We ran DFT (r2SCAN) on HgCuAgSiTe₄ (I-4) and found that its average volume per atom is 30 A^3/atom.